Simulation summary

Compound  Space group  System  Functional  Remark  Result  measured
rhombohedral ordered GaO₃Br₀.₅Cl₀.₅  #160  -  r2SCAN  -  single-crystal elastic constant C13 10.81 GPa; single-crystal elastic constant C33 16.53 GPa; single-crystal elastic constant C44 11.85 GPa; Poisson's ratio (Voigt–Reuss–Hill average) 0.247; vL (polycrystal) 3.105 km s⁻¹; transverse acoustic velocity vT in polycrystalline form 1.799 km s⁻¹  -
Nb2Mn  I4/mmm  -  r2SCAN  -  single-crystal elastic constant C13 147.6 GPa; single-crystal elastic constant C33 307.5 GPa; single-crystal elastic constant C44 69.88 GPa; Poisson's ratio (Voigt–Reuss–Hill average) 0.340; vL (polycrystal) 6.002 km s⁻¹; transverse acoustic velocity vT in polycrystalline form 2.953 km s⁻¹  -
tetragonal Cu₂MnCl₄  #82  -  PBEsol  -  single-crystal elastic constant C13 31.22 GPa; single-crystal elastic constant C33 35.90 GPa; single-crystal elastic constant C44 7.52 GPa; Poisson's ratio (Voigt–Reuss–Hill average) 0.429; vL (polycrystal) 3.238 km s⁻¹; transverse acoustic velocity vT in polycrystalline form 1.143 km s⁻¹  -
tetragonal Pt₂Ni₃  #139  -  r2SCAN  -  single-crystal elastic constant C13 192.2 GPa; single-crystal elastic constant C33 262.5 GPa; single-crystal elastic constant C44 137.6 GPa; largest on-site spin moment 0.934 Bohr magnetons; Poisson's ratio (Voigt–Reuss–Hill average) 0.319; vL (polycrystal) 4.880 km s⁻¹  -
rhombohedral KLuTe₂  #166  -  r2SCAN  -  single-crystal elastic constant C13 18.12 GPa; single-crystal elastic constant C33 50.89 GPa; single-crystal elastic constant C44 21.17 GPa; Poisson's ratio (Voigt–Reuss–Hill average) 0.233; vL (polycrystal) 3.231 km s⁻¹; transverse acoustic velocity vT in polycrystalline form 1.907 km s⁻¹  -
hexagonal ZrSe  #194  -  PBEsol  -  single-crystal elastic constant C13 94.19 GPa; single-crystal elastic constant C33 264.7 GPa; single-crystal elastic constant C44 146.8 GPa; Poisson's ratio (Voigt–Reuss–Hill average) 0.243; vL (polycrystal) 5.710 km s⁻¹; transverse acoustic velocity vT in polycrystalline form 3.325 km s⁻¹  -
tetragonal HfRh  #123  using the TiRh cell parameters  HSE06  -  single-crystal elastic constant C13 329.4 GPa; single-crystal elastic constant C33 452.9 GPa; single-crystal elastic constant C44 85.49 GPa; Poisson's ratio (Voigt–Reuss–Hill average) 0.401; vL (polycrystal) 5.342 km s⁻¹; transverse acoustic velocity vT in polycrystalline form 2.176 km s⁻¹  -
CuAl3P2Se2  P-4m2  -  r2SCAN  -  single-crystal elastic constant C13 62.59 GPa; single-crystal elastic constant C33 113.2 GPa; single-crystal elastic constant C44 49.64 GPa; Poisson's ratio (Voigt–Reuss–Hill average) 0.291; vL (polycrystal) 6.096 km s⁻¹; transverse acoustic velocity vT in polycrystalline form 3.310 km s⁻¹  -
tetragonal ordered Hg₀.₄Zn₀.₆S₀.₈Se₀.₂  #119  -  PBEsol  -  single-crystal elastic constant C13 59.16 GPa; single-crystal elastic constant C33 89.07 GPa; single-crystal elastic constant C44 33.83 GPa; Poisson's ratio (Voigt–Reuss–Hill average) 0.342; vL (polycrystal) 4.087 km s⁻¹; transverse acoustic velocity vT in polycrystalline form 2.002 km s⁻¹  -
rhombohedral Cu₂Cr₃TaS₈  #166  -  r2SCAN  not the ground state  single-crystal elastic constant C13 64.65 GPa; single-crystal elastic constant C33 155.3 GPa; single-crystal elastic constant C44 44.30 GPa; largest on-site spin moment 2.873 Bohr magnetons; Poisson's ratio (Voigt–Reuss–Hill average) 0.302; vL (polycrystal) 5.689 km s⁻¹  -
hexagonal ZrMn₆GaPb₅  #187  -  PBEsol  not the ground state  single-crystal elastic constant C13 45.78 GPa; single-crystal elastic constant C33 211.2 GPa; single-crystal elastic constant C44 43.56 GPa; largest on-site spin moment 2.447 Bohr magnetons; Poisson's ratio (Voigt–Reuss–Hill average) 0.259; vL (polycrystal) 4.143 km s⁻¹  -
tetragonal UAsSe  #129  -  PBEsol  -  single-crystal elastic constant C13 51.62 GPa; single-crystal elastic constant C33 148.3 GPa; single-crystal elastic constant C44 56.27 GPa; largest on-site spin moment 1.976 Bohr magnetons; Poisson's ratio (Voigt–Reuss–Hill average) 0.270; vL (polycrystal) 4.034 km s⁻¹  ordered moment 1.36 μB (for U, neutron diffraction)
Ti2FeNi9  P4/mmm  -  r2SCAN  -  single-crystal elastic constant C13 162.9 GPa; single-crystal elastic constant C33 312.9 GPa; single-crystal elastic constant C44 142.4 GPa; largest on-site spin moment 3.336 Bohr magnetons; Poisson's ratio (Voigt–Reuss–Hill average) 0.281; vL (polycrystal) 6.533 km s⁻¹  -
gamma-titanium monoaluminide  #123  -  r2SCAN  -  single-crystal elastic constant C13 88.56 GPa; single-crystal elastic constant C33 183.7 GPa; single-crystal elastic constant C44 123.9 GPa; Poisson's ratio (Voigt–Reuss–Hill average) 0.238; vL (polycrystal) 7.599 km s⁻¹; transverse acoustic velocity vT in polycrystalline form 4.453 km s⁻¹  TiAl (γ, P4/mmm): Poisson's ratio 0.238
trigonal Ca₂CdO₃  #164  -  r2SCAN  -  single-crystal elastic constant C13 79.64 GPa; single-crystal elastic constant C33 209.0 GPa; single-crystal elastic constant C44 62.46 GPa; Poisson's ratio (Voigt–Reuss–Hill average) 0.277; vL (polycrystal) 6.626 km s⁻¹; transverse acoustic velocity vT in polycrystalline form 3.683 km s⁻¹  -
rhombohedral Sr₂AsI  #166  -  PBEsol  -  single-crystal elastic constant C13 17.95 GPa; single-crystal elastic constant C33 42.94 GPa; single-crystal elastic constant C44 18.17 GPa; Poisson's ratio (Voigt–Reuss–Hill average) 0.245; vL (polycrystal) 3.440 km s⁻¹; transverse acoustic velocity vT in polycrystalline form 2.000 km s⁻¹  -
tetragonal NbPt  #129  -  r2SCAN  -  single-crystal elastic constant C13 164.1 GPa; single-crystal elastic constant C33 337.3 GPa; single-crystal elastic constant C44 107.1 GPa; Poisson's ratio (Voigt–Reuss–Hill average) 0.357  -
hexagonal LiBa₂AgAs₂  #187  -  N12  -  single-crystal elastic constant C13 24.29 GPa; single-crystal elastic constant C33 56.45 GPa; single-crystal elastic constant C44 28.87 GPa; Poisson's ratio (Voigt–Reuss–Hill average) 0.217; vL (polycrystal) 3.804 km s⁻¹; transverse acoustic velocity vT in polycrystalline form 2.286 km s⁻¹  -
CsKSn2As2  P3m1  -  PBEsol  -  single-crystal elastic constant C13 16.35 GPa; single-crystal elastic constant C33 41.17 GPa; single-crystal elastic constant C44 16.98 GPa; Poisson's ratio (Voigt–Reuss–Hill average) 0.250; vL (polycrystal) 3.218 km s⁻¹; transverse acoustic velocity vT in polycrystalline form 1.858 km s⁻¹  -
hexagonal RbCoO₂  #194  -  LDA+U  -  single-crystal elastic constant C13 76.93 GPa; single-crystal elastic constant C33 275.7 GPa; single-crystal elastic constant C44 67.98 GPa; Poisson's ratio (Voigt–Reuss–Hill average) 0.254; vL (polycrystal) 6.614 km s⁻¹; transverse acoustic velocity vT in polycrystalline form 3.797 km s⁻¹  -
rhombohedral CsRhS₂  #160  -  r2SCAN  -  single-crystal elastic constant C13 37.48 GPa; single-crystal elastic constant C33 110.7 GPa; single-crystal elastic constant C44 30.20 GPa; Poisson's ratio (Voigt–Reuss–Hill average) 0.272; vL (polycrystal) 4.636 km s⁻¹; transverse acoustic velocity vT in polycrystalline form 2.594 km s⁻¹  -
tetragonal LuTaN₂O  #99  10 GPa  PBEsol  -  single-crystal elastic constant C13 142.5 GPa; single-crystal elastic constant C33 233.5 GPa; single-crystal elastic constant C44 20.70 GPa; Poisson's ratio (Voigt–Reuss–Hill average) 0.377  -
TiSeO  P31  -  PBEsol  -  single-crystal elastic constant C13 8.09 GPa; single-crystal elastic constant C33 35.69 GPa; single-crystal elastic constant C44 6.98 GPa; Poisson's ratio (Voigt–Reuss–Hill average) 0.333; vL (polycrystal) 2.610 km s⁻¹; transverse acoustic velocity vT in polycrystalline form 1.308 km s⁻¹  -
trigonal In₄Al₂PAs₅  #156  -  r2SCAN  -  single-crystal elastic constant C13 32.68 GPa; single-crystal elastic constant C33 136.0 GPa; single-crystal elastic constant C44 27.22 GPa; Poisson's ratio (Voigt–Reuss–Hill average) 0.280; estimated Vickers hardness (empirical correlation) 5.055 GPa; vL (polycrystal) 4.736 km s⁻¹  -
rhombohedral Fe₃CoSi₄  #146  -  PBEsol  -  single-crystal elastic constant C13 130.7 GPa; single-crystal elastic constant C33 422.1 GPa; single-crystal elastic constant C44 125.2 GPa; largest on-site spin moment 0.496 Bohr magnetons; Poisson's ratio (Voigt–Reuss–Hill average) 0.257; vL (polycrystal) 7.817 km s⁻¹  -
TiFeN  P4/nmm  -  HSE06  -  single-crystal elastic constant C13 120.8 GPa; single-crystal elastic constant C33 330.8 GPa; single-crystal elastic constant C44 129.2 GPa; largest on-site spin moment 3.060 Bohr magnetons; Poisson's ratio (Voigt–Reuss–Hill average) 0.240; vL (polycrystal) 8.012 km s⁻¹  -
NaAgC2N2  R-3m  -  PBEsol  -  single-crystal elastic constant C13 20.44 GPa; single-crystal elastic constant C33 131.5 GPa; single-crystal elastic constant C44 0.78 GPa; median energy of optical excitations 7.116 eV; Poisson's ratio (Voigt–Reuss–Hill average) 0.384  -
Sc2InS  R-3m  -  HSE06  -  single-crystal elastic constant C13 62.83 GPa; single-crystal elastic constant C33 143.2 GPa; single-crystal elastic constant C44 61.21 GPa; Poisson's ratio (Voigt–Reuss–Hill average) 0.251; vL (polycrystal) 5.584 km s⁻¹; transverse acoustic velocity vT in polycrystalline form 3.221 km s⁻¹  -
Pb2SBr2  R-3m  -  BEEF-vdW  -  single-crystal elastic constant C13 9.72 GPa; single-crystal elastic constant C33 19.72 GPa; single-crystal elastic constant C44 4.71 GPa; Poisson's ratio (Voigt–Reuss–Hill average) 0.298  -
hexagonal ordered Hg₀.₅Zn₀.₅S  #186  -  LDA  -  single-crystal elastic constant C13 53.91 GPa; single-crystal elastic constant C33 133.8 GPa; single-crystal elastic constant C44 21.90 GPa; Poisson's ratio (Voigt–Reuss–Hill average) 0.353; vL (polycrystal) 4.052 km s⁻¹; transverse acoustic velocity vT in polycrystalline form 1.929 km s⁻¹  -
tetragonal cadmium carbodiimide  #122  -  PBEsol  -  single-crystal elastic constant C13 65.31 GPa; single-crystal elastic constant C33 151.2 GPa; single-crystal elastic constant C44 13.54 GPa; Poisson's ratio (Voigt–Reuss–Hill average) 0.392; vL (polycrystal) 4.218 km s⁻¹; transverse acoustic velocity vT in polycrystalline form 1.778 km s⁻¹  -
MgPb3Sn2Te6  P3m1  -  PBEsol  -  single-crystal elastic constant C13 35.80 GPa; single-crystal elastic constant C33 68.36 GPa; single-crystal elastic constant C44 39.14 GPa; Poisson's ratio (Voigt–Reuss–Hill average) 0.264; vL (polycrystal) 3.344 km s⁻¹; transverse acoustic velocity vT in polycrystalline form 1.893 km s⁻¹  -